Computed values

Calculations on Mg3 O5 Zn2 (R-3m, #166) ((0001) plane strained biaxially by -1.6%) with PET-OMAD-S (machine-learned potential) yield a cell volume per atom of 9.3 Å³ per atom.
With DFT-r2SCAN, we obtain for Ag2 Cd1 Si1 Te4 (I-42m, #121) a D_calc of 5.703 g cm⁻³, an average nearest-neighbor distance of 2.642 Å, an a-axis length of 6.309 Å, a c lattice constant of 12.68 Å and a mean bond length between the Ag site and its 4 nearest neighbours of 2.771 Å.